DFT results

With DFT (r2SCAN), we obtain for Sc6Sn2ON in Fm-3m an average Bader charge of Sc of 1.40 e, an average Bader charge of Sn of -2.35 e, an average Bader charge of O of -1.59 e and an average Bader charge of N of -2.11 e.
Calculations on Nb6VNi in I4/mmm with DFT (r2SCAN) yield an average Bader charge of Nb of 0.14 e, an average Bader charge of V of 0.18 e and an average Bader charge of Ni of -1.03 e.
Calculations on CaAg4Al8 in I4/mmm with DFT (r2SCAN) yield an average Bader charge of Ca of 1.33 e, an average Bader charge of Ag of -1.42 e and an average Bader charge of Al of 0.54 e.
Calculations on C12H20MgN2 in P-1 with r2SCAN+rVV10 yield an average Bader charge of N of -1.46 e, an average Bader charge of H of 0.01 e, an average Bader charge of Mg of 1.67 e and an average Bader charge of C of 0.09 e.
With DFT (r2SCAN), we obtain for HfPtZn2 in Cmcm an average Bader charge of Hf of 1.80 e, an average Bader charge of Pt of -1.75 e and an average Bader charge of Zn of -0.02 e.
Calculations on Zr5BSb3 in P63/mcm with DFT (r2SCAN) yield an average Bader charge of Zr of 1.27 e, an average Bader charge of B of -1.74 e and an average Bader charge of Sb of -1.54 e.
With DFT (r2SCAN), we obtain for Y3Al5 in Pnma an average Bader charge of Y of 1.46 e and an average Bader charge of Al of -0.88 e.
Calculations on C3H12GaP in P21/m with r2SCAN+rVV10 yield an average Bader charge of Ga of 1.02 e, an average Bader charge of C of -0.71 e, an average Bader charge of P of 1.79 e and an average Bader charge of H of -0.06 e.
Calculations on V6Mn5Ir in Immm with DFT (r2SCAN) yield an average Bader charge of V of 0.71 e, an average Bader charge of Mn of -0.44 e and an average Bader charge of Ir of -2.07 e.
Calculations on Li4Cr3Ti5O16 in Cm with r2SCAN+U yield an average Bader charge of Li of 0.89 e, an average Bader charge of Cr of 1.85 e, an average Bader charge of Ti of 2.32 e and an average Bader charge of O of -1.29 e.
With DFT (r2SCAN), we obtain for YbZn2P2 in P-3m1 an average Bader charge of Yb of 1.47 e, an average Bader charge of Zn of 0.62 e and an average Bader charge of P of -1.35 e.
With r2SCAN+rVV10, we obtain for C4H4Li2O6 in P21/c an average Bader charge of Li of 0.90 e, an average Bader charge of H of 0.36 e, an average Bader charge of C of 1.14 e and an average Bader charge of O of -1.30 e.
Calculations on Pd5Ge in C2/m with DFT (r2SCAN) yield an average Bader charge of Pd of -0.12 e and an average Bader charge of Ge of 0.61 e.
Calculations on Na2YHgF8 in P-1 with DFT (r2SCAN) yield an average Bader charge of Na of 0.91 e, an average Bader charge of Y of 2.41 e, an average Bader charge of Hg of 1.62 e and an average Bader charge of F of -0.73 e.
With r2SCAN+rVV10, we obtain for Cs2TcICl5 in I4mm an average Bader charge of Cs of 0.87 e, an average Bader charge of Tc of 1.61 e, an average Bader charge of I of -0.38 e and an average Bader charge of Cl of -0.59 e.
Calculations on Cu2ZnO4 in R3m with DFT (r2SCAN) yield an average Bader charge of Cu of 1.39 e, an average Bader charge of Zn of 1.40 e and an average Bader charge of O of -1.05 e.